DFT results

CuAu-ordered Ga$_2$AsP (P-4m2) by hybrid DFT (HSE06) → 300 K lattice thermal conductivity (LTC) along a from the Peierls–Boltzmann equation using HSE06 48.51 W/(m·K), lattice thermal conductivity κ$_b$ at room temperature from HSE06 BTE calculations 48.51 W/(m·K), lattice thermal conductivity along the c axis at room temperature (BTE, HSE06) 41.28 W/(m·K), phonon mean free path at 50% cumulative lattice thermal conductivity at room temperature (BTE, HSE06) 449.8 nm, direction-averaged LTC in the isotopically pure limit at room temperature (phonon BTE at the HSE06 level) 47.30 W/(m·K), four-phonon scattering fraction for heat-carrying phonons at room temperature (BTE, HSE06) 8.1 % [expt.: GaP0.5As0.5 (alloy, F-43m): thermal conductivity 0.14 W/(cm K) (polycrystal, 273 K, Te-, Se- or Si-doped, n = 2-4e18 cm-3)]
SrLa$_2$O$_4$ (Fd-3m) by hybrid DFT (HSE06) → 300 K lattice thermal conductivity (LTC) along a from the Peierls–Boltzmann equation using HSE06 7.82 W/(m·K), lattice thermal conductivity κ$_b$ at room temperature from HSE06 BTE calculations 7.82 W/(m·K), lattice thermal conductivity along the c axis at room temperature (BTE, HSE06) 7.82 W/(m·K), phonon mean free path at 50% cumulative lattice thermal conductivity at room temperature (BTE, HSE06) 95.8 nm, direction-averaged LTC in the isotopically pure limit at room temperature (phonon BTE at the HSE06 level) 7.83 W/(m·K), four-phonon scattering fraction for heat-carrying phonons at room temperature (BTE, HSE06) 4.8 %
magnesium hafnate (MgHfO$_3$) (R3c) by hybrid DFT (HSE06) → 300 K lattice thermal conductivity (LTC) along a from the Peierls–Boltzmann equation using HSE06 10.94 W/(m·K), lattice thermal conductivity κ$_b$ at room temperature from HSE06 BTE calculations 10.94 W/(m·K), lattice thermal conductivity along the c axis at room temperature (BTE, HSE06) 13.19 W/(m·K), phonon mean free path at 50% cumulative lattice thermal conductivity at room temperature (BTE, HSE06) 67.8 nm, direction-averaged LTC in the isotopically pure limit at room temperature (phonon BTE at the HSE06 level) 11.79 W/(m·K), four-phonon scattering fraction for heat-carrying phonons at room temperature (BTE, HSE06) 4.2 %
Ni$_2$Mn$_3$O$_8$ (C2/m) by hybrid DFT (HSE06) (remark: without scattering by spins) → 300 K lattice thermal conductivity (LTC) along a from the Peierls–Boltzmann equation using HSE06 16.24 W/(m·K), lattice thermal conductivity κ$_b$ at room temperature from HSE06 BTE calculations 29.40 W/(m·K), lattice thermal conductivity along the c axis at room temperature (BTE, HSE06) 30.91 W/(m·K), direction-averaged LTC in the isotopically pure limit at room temperature (phonon BTE at the HSE06 level) 26.03 W/(m·K), lattice contribution to the thermal conductivity at room temperature, maximum over all directions (Boltzmann transport, HSE06) 31.55 W/(m·K)
Bi$_2$GeO$_5$ (Cmc2$_1$) by hybrid DFT (HSE06) → 300 K lattice thermal conductivity (LTC) along a from the Peierls–Boltzmann equation using HSE06 1.05 W/(m·K), lattice thermal conductivity κ$_b$ at room temperature from HSE06 BTE calculations 1.23 W/(m·K), lattice thermal conductivity along the c axis at room temperature (BTE, HSE06) 1.69 W/(m·K), phonon mean free path at 50% cumulative lattice thermal conductivity at room temperature (BTE, HSE06) 3.3 nm, direction-averaged LTC in the isotopically pure limit at room temperature (phonon BTE at the HSE06 level) 1.33 W/(m·K), four-phonon scattering fraction for heat-carrying phonons at room temperature (BTE, HSE06) 20.5 %
ErTaO4 (C2/c) by hybrid DFT (HSE06) → 300 K lattice thermal conductivity (LTC) along a from the Peierls–Boltzmann equation using HSE06 6.83 W/(m·K), lattice thermal conductivity κ$_b$ at room temperature from HSE06 BTE calculations 4.26 W/(m·K), lattice thermal conductivity along the c axis at room temperature (BTE, HSE06) 6.67 W/(m·K), phonon mean free path at 50% cumulative lattice thermal conductivity at room temperature (BTE, HSE06) 22.1 nm, direction-averaged LTC in the isotopically pure limit at room temperature (phonon BTE at the HSE06 level) 5.77 W/(m·K), four-phonon scattering fraction for heat-carrying phonons at room temperature (BTE, HSE06) 4.9 %
Al$_3$O$_3$(PO$_4$) (R3m) by hybrid DFT (HSE06) → 300 K lattice thermal conductivity (LTC) along a from the Peierls–Boltzmann equation using HSE06 14.08 W/(m·K), lattice thermal conductivity κ$_b$ at room temperature from HSE06 BTE calculations 14.08 W/(m·K), lattice thermal conductivity along the c axis at room temperature (BTE, HSE06) 13.96 W/(m·K), phonon mean free path at 50% cumulative lattice thermal conductivity at room temperature (BTE, HSE06) 50.3 nm, direction-averaged LTC in the isotopically pure limit at room temperature (phonon BTE at the HSE06 level) 14.05 W/(m·K), four-phonon scattering fraction for heat-carrying phonons at room temperature (BTE, HSE06) 13.4 %
Si2ON2 (Cmc21) by hybrid DFT (HSE06) → 300 K lattice thermal conductivity (LTC) along a from the Peierls–Boltzmann equation using HSE06 76.67 W/(m·K), lattice thermal conductivity κ$_b$ at room temperature from HSE06 BTE calculations 98.58 W/(m·K), lattice thermal conductivity along the c axis at room temperature (BTE, HSE06) 99.00 W/(m·K), phonon mean free path at 50% cumulative lattice thermal conductivity at room temperature (BTE, HSE06) 229.5 nm, direction-averaged LTC in the isotopically pure limit at room temperature (phonon BTE at the HSE06 level) 92.89 W/(m·K), four-phonon scattering fraction for heat-carrying phonons at room temperature (BTE, HSE06) 5.4 %
Gd$_3$InO$_6$ (R-3) by hybrid DFT (HSE06) (remark: without scattering by spins) → 300 K lattice thermal conductivity (LTC) along a from the Peierls–Boltzmann equation using HSE06 10.58 W/(m·K), lattice thermal conductivity κ$_b$ at room temperature from HSE06 BTE calculations 10.58 W/(m·K), lattice thermal conductivity along the c axis at room temperature (BTE, HSE06) 9.40 W/(m·K), direction-averaged LTC in the isotopically pure limit at room temperature (phonon BTE at the HSE06 level) 10.24 W/(m·K), lattice contribution to the thermal conductivity at room temperature, maximum over all directions (Boltzmann transport, HSE06) 10.58 W/(m·K)
indium manganite (MnInO$_3$) (P6$_3$cm) by hybrid DFT (HSE06) (remark: without scattering by spins) → 300 K lattice thermal conductivity (LTC) along a from the Peierls–Boltzmann equation using HSE06 4.55 W/(m·K), lattice thermal conductivity κ$_b$ at room temperature from HSE06 BTE calculations 4.55 W/(m·K), lattice thermal conductivity along the c axis at room temperature (BTE, HSE06) 6.55 W/(m·K), direction-averaged LTC in the isotopically pure limit at room temperature (phonon BTE at the HSE06 level) 5.23 W/(m·K), lattice contribution to the thermal conductivity at room temperature, maximum over all directions (Boltzmann transport, HSE06) 6.55 W/(m·K)
Mg$_2$AlCr$_3$S$_8$ (R-3m) by hybrid DFT (HSE06) (remark: without scattering by spins) → 300 K lattice thermal conductivity (LTC) along a from the Peierls–Boltzmann equation using HSE06 19.89 W/(m·K), lattice thermal conductivity κ$_b$ at room temperature from HSE06 BTE calculations 19.89 W/(m·K), lattice thermal conductivity along the c axis at room temperature (BTE, HSE06) 18.14 W/(m·K), direction-averaged LTC in the isotopically pure limit at room temperature (phonon BTE at the HSE06 level) 19.63 W/(m·K), lattice contribution to the thermal conductivity at room temperature, maximum over all directions (Boltzmann transport, HSE06) 19.89 W/(m·K)
InAl(BO$_3$)$_2$ (R-3) by hybrid DFT (HSE06) → 300 K lattice thermal conductivity (LTC) along a from the Peierls–Boltzmann equation using HSE06 18.69 W/(m·K), lattice thermal conductivity κ$_b$ at room temperature from HSE06 BTE calculations 18.69 W/(m·K), lattice thermal conductivity along the c axis at room temperature (BTE, HSE06) 15.84 W/(m·K), phonon mean free path at 50% cumulative lattice thermal conductivity at room temperature (BTE, HSE06) 67.0 nm, direction-averaged LTC in the isotopically pure limit at room temperature (phonon BTE at the HSE06 level) 17.91 W/(m·K), four-phonon scattering fraction for heat-carrying phonons at room temperature (BTE, HSE06) 3.0 %